transition-state theory on r²SCAN+rVV10 run on clean Si(001)-(2×1), reaction SiHCl3(g) → SiHCl2* + Cl* (dissociative adsorption; the two halves go to the two atoms of one dimer) at whichever two nearby dimer atoms give the lowest path (bare Si and bare Si), periodic surface cell, 2.36 nm² (remark: this method missed its lab check on barriers; a barrierless path may exist) finished: log10 of the rate of crossing the barrier in s⁻¹ (from the gas at 1 Torr, per free site, 400 °C) = 2.4, log10 of the rate of crossing the barrier in s⁻¹ (from the gas at 1 Torr, per free site, 600 °C) = 2.1, log10 of the rate of crossing the barrier in s⁻¹ (from the gas at 1 Torr, per free site, 800 °C) = 2.0, log10 of the rate of crossing the barrier in s⁻¹ (from the gas at 1 Torr, per free site, 1000 °C) = 2.0, log10 of the rate constant of crossing the barrier in s⁻¹ (from the adsorbed state, 400 °C) = 10.8, log10 of the rate constant of crossing the barrier in s⁻¹ (from the adsorbed state, 600 °C) = 11.0
r²SCAN+rVV10 run on amorphous SiO2 with 4.1 OH per nm², reaction O-H* + O-WF5* → (O)2WF4* + HF (later ligand exchange; following O-H* + WF6 → O-WF5* + HF; the grafted W is bonded to one O of the surface), 1.45 nm² cell (remark: this method missed its lab check on barriers; one patch of a glass that a learned potential made) finished: activation barrier = 0.90 eV, reverse barrier (from the adsorbed products) = 0.53 eV
HSE06 on r²SCAN geometries run on amorphous InGaZnO4, Zn atom (bonded to 4 O; 3.29 Å from the defect) at an O vacancy (charge 0; the missing O was bonded to 2 In and 2 Ga; nearest metals In at 1.6 Å, Ga at 2.0 Å, Ga at 2.4 Å, In at 2.6 Å and Zn at 2.9 Å) (remark: such values missed their lab check; a learned potential made the glass) finished: quadrupole coupling C_Q of ⁶⁷Zn = -17.2 MHz
ωB97M-V/C-PCM//B3LYP-D4 run on H2PO4⁻ attack on a Ga(OH)2(H2O)-OGa(OH)2(H2O) cluster representing Ga2O3 with Ga–O bond rupture in aqueous medium, 3 additional explicit waters, etchant concentration 1 mol/L, via initial coordination of the entering group to the metal (remark: this method missed its lab check; the metal has fewer neighbors than in many solids, so may react far more easily than its film; the metal may hold too few waters; ωB97M-V's barriers on metals are below measured ones; forms with a further bridge, which can be much lower, were left out) finished: Gibbs energy barrier at 25 °C (largest rise from the reactants or any minimum reached first) = 22.8 kJ/mol, log10 of the Eyring rate per bond in s⁻¹ (25 °C, 1 mol/L of etchant) = 8.8
r²SCAN+rVV10 run on SiN:H (amorphous, H content 20 at.%, model Si44N62H26), reaction Si-H + H2S → Si-SH + H2 of one molecule with one Si-H bond, at one 1.48 Å bond picked as typical, with the attacked Si bonded to 1 H and 3 N, and the leaving H to 1 Si, with the molecule beside it, before it reacts (remark: the glass is a bond-switching model) finished: Bader charge of the attacked Si = 2.95 e, Bader charge of the leaving H = -0.68 e, Bader charge of the molecule's S = 0.08 e, Bader charge of the transferred H = -0.01 e
a collision-limit estimate on ωB97M-V//PBE0-D3(BJ) run on the gas-phase reaction Co(vtms)(CO)2(NO) → Co(vtms)(CO)(NO) + CO, vtms: vinyltrimethylsilane (remark: not checked against measurements; the functionals disagree widely; spin-contaminated) finished: log10 of an upper bound on the high-pressure rate constant in s⁻¹ (200 °C) = 9.6, log10 of an upper bound on the high-pressure rate constant in s⁻¹ (300 °C) = 11.1, log10 of an upper bound on the high-pressure rate constant in s⁻¹ (400 °C) = 12.1
PBEsol on HSE06 geometries run on Si2N2O [Cmc21], N on O's site next to a vacancy of O, charge +2, spin 1/2, about Cs symmetry, nucleus: Si with 1 O at 1.62 Å and 3 N at 1.71 to 1.73 Å, 3.88 Å from the atom with the most spin, mean of 2 alike (remark: the isotropic part lacks core polarization) finished: isotropic ²⁹Si hyperfine coupling a = 1.83 MHz, axial ²⁹Si hyperfine coupling b (A∥ = a + 2b) = -0.30 MHz
transition-state theory with Eckart tunneling on CCSD(T)//ωB97X-D3(BJ) run on abstraction reaction GeCl4 + SiH3 → GeCl3 + SiH3Cl in the gas phase (remark: this method's rates of abstraction were about tenfold off measurements; its basis overbinds saddles with such heavy atoms, so the barrier is probably too low) finished: log10 of the rate constant in cm³ molecule⁻¹ s⁻¹ (100 °C, high-pressure limit) = -17.2, log10 of the rate constant in cm³ molecule⁻¹ s⁻¹ (200 °C, high-pressure limit) = -16.1, log10 of the rate constant in cm³ molecule⁻¹ s⁻¹ (300 °C, high-pressure limit) = -15.4, log10 of the rate constant in cm³ molecule⁻¹ s⁻¹ (400 °C, high-pressure limit) = -14.9
DFT (PBEsol) run on NiAs-type BiNi, crystal structure from r2SCAN finished: mean Fermi velocity = 7.34 ×10⁵ m/s
B2GP-PLYP-D3(BJ)//ωB97X-D3(BJ) run on gaseous OtBu, name: tert-butoxyl radical finished: adiabatic electron affinity = 1.83 eV
harmonic transition-state theory on optB88-vdW//rev-vdW-DF2 run on cleavage of SiCl3CH3* into CH3* and SiCl3* on δ-Ni2Si(100) terminated by Ni (axis convention b < a < c) (remark: the same calculation in rev-vdW-DF2 missed its lab check on barriers) finished: log10 of the forward rate constant in s⁻¹ (200 °C) = 3.3, log10 of the forward rate constant in s⁻¹ (300 °C) = 4.8, log10 of the forward rate constant in s⁻¹ (400 °C) = 5.9, log10 of the backward rate constant in s⁻¹ (300 °C, per site at unit coverages) = 3.3, log10 of the reaction probability per collision from the gas (300 °C) = -2.7
rev-vdW-DF2 with spin-orbit coupling run on 5-layer stack of WS2 in AbA CaC BcB CbC BcB stacking, atomic planes listed from the bottom, A/B/C for anions and a/b/c for cations (remark: not checked against measurements) finished: valence band maximum relative to the vacuum above (at Γ) = -5.324 eV, share of the valence band maximum on layer 1 from the bottom = 16 %, share of the valence band maximum on layer 2 from the bottom = 42 %, share of the valence band maximum on layer 3 from the bottom = 29 %, share of the valence band maximum on layer 4 from the bottom = 11 %, share of the valence band maximum on layer 5 from the bottom = 2 %